DFT results

formula & space group & system & functional & remark & result & measured \\
\hline
trigonal GaB2P2Sb & P3m1, no. 156 & - & HISS & - & calculated band gap Eg 1.11 eV & - \\
cubic aluminum vanadate & F-43m, no. 216 & - & r²SCAN+D3(BJ)-ATM & - & volume per atom 20.9 Å^3/atom & - \\
tetragonal BaCuAlSi2 & I-4m2, no. 119 & uniaxial strain ε = -0.8% along [001] & DFT-HSE06 & - & calculated band gap Eg 0.00 eV & - \\
Al3SbTe2 & Immm & - & DFT-PBEsol & - & volume per atom 23.7 Å^3/atom & - \\
monoclinic Fe2Ta2TeSe5 & Pm, no. 6 & - & r²SCAN+D3(BJ) & not the ground state & calculated band gap Eg 0.00 eV & - \\
trigonal zinc telluride & P-3m1, no. 164 & - & PBEsol on HSE06 bands + SOC & - & electron mobility (directional average, 300 K) 436.1 cm²/Vs; basal-plane electron mobility at 300 K 609.2 cm²/Vs; electron mobility along the c axis at 300 K 89.92 cm²/Vs; direction-averaged hole drift mobility at 300 K 145.9 cm²/Vs; 300 K ab-plane hole mobility μh 174.8 cm²/Vs; c-axis μp at 300 K 88.00 cm²/Vs & ZnTe (F-43m): hole mobility 0.01 m²/(V s) (300 K, p-type); ZnTe (phase not stated): electron mobility 340 cm²/(V s) (298 K, measured on illuminated samples); ZnTe (zinc blende, F-43m): hole mobility 100 cm²/(V s) (approximate); ZnTe (zincblende, F-43m): electron mobility 340 cm²/(V s) (300 K), electron mobility 340 cm²/(V s) (300 K, intrinsic) \\
CrNi3S4 & P-43m & - & DFT-HSE06 & - & minimum optical phonon frequency ω_min at the Γ point (imaginary modes negative) 102.2 cm⁻¹ & - \\
orthorhombic Y2SSe2 & Immm, no. 71 & - & DFT-r2SCAN & without LO-TO splitting & top zone-centre optical mode 266 cm⁻¹ & - \\